PET-OMat-S (machine-learned potential) run on MnNi5Ga4 (space group P4/mmm) finished: modulus of rigidity (Hill average) = 35.88 GPa, E_Hill = 99.46 GPa, elastic constant C11 = 153.5 GPa, elastic constant C12 = 140.1 GPa, elastic constant C13 = 139.3 GPa, elastic constant C33 = 163.8 GPa
MACE-MPA-0 (machine-learned potential) run on cubic Ca4NaO12Ta3 (space group Im-3m) finished: modulus of rigidity (Hill average) = 52.12 GPa, E_Hill = 138.6 GPa, elastic constant C11 = 272.8 GPa, elastic constant C12 = 66.71 GPa, elastic constant C44 = 31.79 GPa, ν_H = 0.329
PET-OMat-S (machine-learned potential) run on trigonal HgMg7S6Se2 (space group P3m1) finished: modulus of rigidity (Hill average) = 17.28 GPa, E_Hill = 46.57 GPa, elastic constant C11 = 75.40 GPa, elastic constant C12 = 42.60 GPa, elastic constant C13 = 34.54 GPa, elastic constant C33 = 84.77 GPa
PET-MAD-S 1.6 (machine-learned potential) run on triclinic GaMgSScSe2Te (space group P1) finished: modulus of rigidity (Hill average) = 13.93 GPa, E_Hill = 36.45 GPa, ν_H = 0.308, longitudinal acoustic velocity (polycrystalline average) = 3.616 km/s, transverse acoustic velocity v_T in polycrystalline form = 1.904 km/s, elastic-constant Debye temperature T_D = 208.3 K
CHGNet 0.3.0 (machine-learned potential) run on Ba3Cu2O5 (space group Immm) finished: modulus of rigidity (Hill average) = 36.19 GPa, E_Hill = 95.33 GPa, ν_H = 0.317, longitudinal acoustic velocity (polycrystalline average) = 4.698 km/s, transverse acoustic velocity v_T in polycrystalline form = 2.431 km/s, elastic-constant Debye temperature T_D = 316.4 K
PET-OMat-S (machine-learned potential) run on monoclinic Pt2S8SnZr (space group C2/m) finished: modulus of rigidity (Hill average) = 23.38 GPa, E_Hill = 58.40 GPa, ν_H = 0.249, longitudinal acoustic velocity (polycrystalline average) = 3.627 km/s, transverse acoustic velocity v_T in polycrystalline form = 2.097 km/s, elastic-constant Debye temperature T_D = 246.2 K
PET-OMat-S (machine-learned potential) run on rhombohedral CoRhSnTi (space group R3m) finished: modulus of rigidity (Hill average) = 66.91 GPa, E_Hill = 177.3 GPa, elastic constant C11 = 268.5 GPa, elastic constant C12 = 125.0 GPa, elastic constant C13 = 112.4 GPa, elastic constant C33 = 280.5 GPa
PET-OMat-S (machine-learned potential) run on monoclinic CdHf4Mg3Ni6 (space group Pm) finished: modulus of rigidity (Hill average) = 41.06 GPa, E_Hill = 109.3 GPa, ν_H = 0.331, longitudinal acoustic velocity (polycrystalline average) = 4.273 km/s, transverse acoustic velocity v_T in polycrystalline form = 2.148 km/s, elastic-constant Debye temperature T_D = 280.7 K
r2SCAN+rVV10 run on SnPtS4 (space group C2/m) finished: modulus of rigidity (Hill average) = 29.45 GPa, E_Hill = 72.79 GPa, ν_H = 0.236
SevenNet-0 (machine-learned potential) run on tetragonal AlPd2Y3 (space group P4/mmm) finished: modulus of rigidity (Hill average) = 18.28 GPa, E_Hill = 50.81 GPa, elastic constant C11 = 96.99 GPa, elastic constant C12 = 68.87 GPa, elastic constant C13 = 65.83 GPa, elastic constant C33 = 95.57 GPa
DFT-PBEsol run on hexagonal CsLa2O4Rb (space group P-6m2) finished: modulus of rigidity (Hill average) = 31.92 GPa, E_Hill = 83.34 GPa, elastic constant C11 = 154.6 GPa, elastic constant C12 = 59.10 GPa, elastic constant C13 = 32.26 GPa
EAM (force field) run on TaW6Al (space group R-3m) finished: modulus of rigidity (Hill average) = 110.9 GPa, E_Hill = 289.1 GPa, elastic constant C11 = 398.4 GPa, elastic constant C12 = 171.8 GPa, elastic constant C13 = 164.8 GPa, elastic constant C33 = 409.1 GPa